Calculated properties

hydroxylated monoclinic ZrO2(-111), with 4.5 bridging OH per nm², surface O atom (bonded to 3 Zr, and to Hf of the adsorbate; 0.6 Å below the adsorbate-free surface's top heavy atom) beside intact adsorbed HfI4, coverage 0.75 per nm² by HSE06 ΔSCF on r²SCAN+rVV10 geometries (remark: its lab check passed, but had no case like this; a bond of the surface opens) => O 1s core-level binding energy (CLBE, from the surface's pre-adsorption vacuum level, aligned to one measured peak) 534.94 eV, O 1s relative binding energy (substrate line set to zero) 0.31 eV
OH-terminated α-Al2O3(0001) with terminal and bridging OH densities of 5.1 and 5.1 nm⁻², respectively, surface O atom (bonded to 2 H and Al; donating an H bond to O; 0.3 Å below the adsorbate-free surface's top heavy atom) beside intact adsorbed pyridine, coverage 0.73 per nm² by r²SCAN ΔSCF on r²SCAN+rVV10 geometries (remark: a bond of the surface opens) => O 1s core-level binding energy (CLBE, from the surface's pre-adsorption vacuum level, aligned to one measured peak) 539.35 eV, O 1s relative binding energy (substrate line set to zero) 2.83 eV, initial-state contribution to the substrate-referenced oxygen 1s binding-energy shift 1.77 eV, final-state relaxation term in BE(O 1s) − BE(substrate O 1s) 1.06 eV
dehydrated amorphous SiO2 with strained, exposed Si sites and 1.4 free OH/nm², O atom (bonded to C and Si, and to Si of the surface) of intact adsorbed Si(OEt)4, coverage 0.69 per nm² by HSE06 ΔSCF on r²SCAN+rVV10 geometries (remark: its lab check passed, but had no case like this; one small patch, and a learned potential made the glass; the surface is metastable, as it has a lower form; at best metastable, as a reacted form is lower) => O 1s core-level binding energy (CLBE, from the surface's pre-adsorption vacuum level, aligned to one measured peak) 539.86 eV, O 1s relative binding energy (substrate line set to zero) 1.70 eV
a-HfO2 with F coverage of 6.7 nm⁻², surface O atom (bonded to 2 Hf, and to O of the adsorbate; 2.3 Å below the adsorbate-free surface's top heavy atom) beside adsorbed atomic O, coverage 0.84 per nm² by r²SCAN ΔSCF on r²SCAN+rVV10 geometries (remark: its lab check passed, but had no case like this; one small patch, and a learned potential made the glass; the surface is metastable, as it has a lower form; a bond of the surface opens; less sure, as electrons probably drifted into a level that the hole pulls down) => O 1s core-level binding energy (CLBE, from the surface's pre-adsorption vacuum level, aligned to one measured peak) 538.06 eV, O 1s relative binding energy (substrate line set to zero) 2.43 eV, final-state relaxation term in BE(O 1s) − BE(substrate O 1s) 0.35 eV